Crystal  System  Theory  Remark  O 1s binding energy shift in the initial-state approximation, relative to the O mean in the pristine film [eV]  O 1s binding energy shift in the initial-state approximation, relative to the same atom without the defect [eV]
a-InGaZnO4 (cooling rate 3 K/ps)  O atom (bonded to 1 In and 2 Ga; 3.08 Å from the defect) at an O vacancy (charge 0; the missing O was bonded to 1 In, 1 Ga and 1 Zn; nearest metals In at 1.7 Å, Zn at 2.0 Å, Ga at 2.1 Å, Zn at 2.8 Å and Ga at 3.1 Å)  DFT (r2SCAN)  not checked against measurements; a learned potential made the glass; it may ionize in a larger cell; with the core hole its sign may differ  0.31  0.06
a-InGaZnO (In:Ga:Zn = 1:3:6)  O atom (bonded to 3 Ga and 1 Zn; to 2 Ga and 1 Zn without the defect; 2.95 Å from the defect) at an O vacancy (charge 0; the missing O was bonded to 1 Ga and 3 Zn; nearest metals Zn at 1.5 Å, Zn at 1.6 Å, Zn at 1.9 Å, Ga at 2.6 Å and Zn at 3.1 Å)  DFT (r2SCAN)  not checked against measurements; a learned potential made the glass; includes a lasting rearrangement of the glass; with the core hole its sign may differ  0.43  0.27
amorphous In-Ga-Zn oxide (In:Ga:Zn = 4:2:3)  O atom (bonded to 2 In and 2 Zn; 2.30 Å from the defect) at interstitial H (charge +1; as a hydroxyl; nearest metals Zn at 2.3 Å, Zn at 2.6 Å, Zn at 2.7 Å, In at 2.8 Å and In at 2.8 Å)  DFT (r2SCAN)  not checked against measurements; a learned potential made the glass; without the cell's charged background, about 0.2 eV higher per unit of positive charge; with the core hole its sign may differ  -0.26  0.22
a-InGaO (In:Ga = 1:5)  O atom (bonded to 3 Ga; 2.89 Å from the defect) at an O vacancy holding one H (charge -1; as H on metal; the missing O was bonded to 1 In and 2 Ga; nearest metals Ga at 1.9 Å, In at 2.0 Å, Ga at 2.4 Å, Ga at 3.4 Å and Ga at 3.6 Å)  DFT (r2SCAN)  not checked against measurements; a learned potential made the glass; metals trap two of the electrons, and in HSE06 such forms are almost never as stable as charge +1; without the cell's charged background, about 0.2 eV higher per unit of positive charge; with the core hole its sign may differ  -0.03  0.21
a-InGaZnO (In:Ga:Zn = 10:1:1)  O atom (bonded to 3 In; 3.07 Å from the defect) at an O vacancy (charge 0; the missing O was bonded to 2 In and 1 Ga; nearest metals Ga at 1.8 Å, In at 2.1 Å, In at 2.6 Å, In at 3.1 Å and In at 3.2 Å)  DFT (r2SCAN)  not checked against measurements; a learned potential made the glass; it may ionize in a larger cell; with the core hole its sign may differ  0.21  0.19
a-InZnO (In:Zn = 5:1)  O atom (bonded to 3 In and 1 Zn; 3.76 Å from the defect) at an O vacancy (charge +2; the missing O was bonded to 2 In and 1 Zn; nearest metals In at 1.9 Å, Zn at 2.0 Å, In at 2.2 Å, In at 3.0 Å and In at 3.2 Å)  DFT (r2SCAN)  not checked against measurements; a learned potential made the glass; the structure isn't a minimum in HSE06; without the cell's charged background, about 0.2 eV higher per unit of positive charge; with the core hole its sign may differ  0.15  0.10
a-InGaZnO (In:Ga:Zn = 4:1:1)  O atom (bonded to 3 In; 3.69 Å from the defect) at an O vacancy holding one H (charge -1; as H on metal; the missing O was bonded to 3 In and 1 Ga; nearest metals In at 1.6 Å, In at 1.7 Å, In at 2.5 Å, In at 3.3 Å and In at 3.4 Å)  DFT (r2SCAN)  not checked against measurements; a learned potential made the glass; it may ionize in a larger cell; metals trap two of the electrons, and in HSE06 such forms are almost never as stable as charge +1; without the cell's charged background, about 0.2 eV higher per unit of positive charge; with the core hole its sign may differ  -0.65  -0.22
a-InGaZnO (In:Ga:Zn = 3:1:2)  O atom (bonded to 2 In and 2 Zn; 2.68 Å from the defect) at an O vacancy holding one H (charge -1; as H on metal; the missing O was bonded to 3 In and 1 Zn; nearest metals In at 1.7 Å, In at 2.1 Å, In at 2.5 Å, In at 2.7 Å and Zn at 3.7 Å)  DFT (r2SCAN)  not checked against measurements; a learned potential made the glass; it may ionize in a larger cell; metals trap two of the electrons, and in HSE06 such forms are almost never as stable as charge +1; without the cell's charged background, about 0.2 eV higher per unit of positive charge; with the core hole its sign may differ  0.26  0.20